| Formula | Symmetry | System | Functional | Remark | Result |
|---|---|---|---|---|---|
| β-Si3N4 | P63/m | B on Si's site next to a vacancy of N, charge +1, spin 1/2, on the N site with 3 Si at a mean 1.73 Å, about Cs symmetry, nucleus: N with 3 Si at 1.70 to 1.76 Å, 1.7 Å from the atom with the most spin | r²SCAN on HSE06 geometries | this charge is never the stable one; in a test radical the isotropic part was over 25% off the all-electron value | isotropic ¹⁴N hyperfine coupling a 13.8 MHz; axial ¹⁴N hyperfine coupling b (A∥ = a + 2b) 1.86 MHz |
| Si(100)-(2×1), with one F on each dimer atom | - | etch step (*Ge)(*Si)SiF2 + F(g) → (*Si)SiF3 + *Ge• (F• breaking the Si-Ge back bond, from the Si side; once the site has reacted with 1 F2; Ge in place of one of the site's Si neighbours), 1.18 nm² cell | HSE06-D3(BJ)//r²SCAN+rVV10 with a CCSD(T) cluster correction | not checked against measurements; the path was followed in a higher electronic state | reaction energy (from the separated reactants to the product) -4.10 eV |
| wurtzite Zn₀.₆₇Mg₀.₃₃O with scandium substituted on 4.17% of cation sites and a compensating cation-vacancy concentration of 2.08% of cation sites | - | stress-free, one quasi-random Zn29Mg16Sc2O48 cell | DFT-LDA | not checked against measurements; functionals disagree widely | electromechanical coupling kt² 19.2 % |
| monoclinic HfO2 | P21/c | La on Hf's site next to a vacancy of O, charge 0, spin 1/2, on the O site with 3 Hf at a mean 2.08 Å, about C1 symmetry, nucleus: O with 4 Hf at 2.12 to 2.29 Å, 2.12 Å from the atom with the most spin | PBEsol on HSE06 geometries | - | isotropic ¹⁷O hyperfine coupling a -20.0 MHz; axial ¹⁷O hyperfine coupling b (A∥ = a + 2b) -2.00 MHz; quadrupole coupling eQVzz/h of ¹⁷O -0.96 MHz; net spin on the atom (in its Voronoi cell) 0.016 electrons |